## YSc2Al2N5 (R3m), R3m ordering, 30% unlike pairs
PET-OMAD-S (machine-learned potential) results
V/N: 11 Å3/atom

## perovskite yttrium orthochromite, under biaxial strain of +2% in the (100) plane
r2SCAN results
remark: not the ground state
V/N: 11 Å3/atom